With SCAN+rVV10, we obtain for Ta2NbMoS8 (tantalum niobium molybdenum sulfide) (Pmm2, no. 25) a density of states within about 0.4 eV of the Fermi level of 0.514 states/eV per atom.
Calculations on HfNiBi intermetallic (Pmma, no. 51) with rVV10 (remark: doubtful: the average over energy may be far from the value at the Fermi level itself, and can even change the other way) yield a density of states within about 0.4 eV of the Fermi level of 0.635 states/eV per atom.
Calculations on Ti3GaCN (P-3m1, no. 164) with OFR2 yield a density of states within about 0.4 eV of the Fermi level of 0.407 states/eV per atom.
Calculations on a neutral rhodium-on-arsenic antisite defect in BaFeRhAs2 (barium iron rhodium arsenide) (I-4m2, no. 119) (simulation box of 25 atoms) with GGA-PBEsol (remark: doubtful) yield a density of states within about 0.4 eV of the Fermi level of 0.636 states/eV per atom, a spin polarisation near the Fermi level of -13.58 %, a net spin moment of the cell of 2.519 μB and a largest spin moment on one atom of 2.159 μB.